DFT results

crystal & symmetry & system & method & remark & smallest eigenvalue of the on-site force-constant matrix of Ni [eV/Å²] & on-site force constant of Ni along the intermediate principal axis [eV/Å²] & on-site force constant of Ni along the stiffest direction [eV/Å²] \\
\hline
zinc-blende InAs & No. 216 & $\mathrm{Ni_{In}}$ center, neutral defect with 3 unpaired electrons & DFT (PBEsol) & from a small supercell, whose images affect the defect strongly; the host's gap nearly or wholly closes in this functional; sensitive to a small gap between the defect's levels & 8.1 & 8.1 & 8.2 \\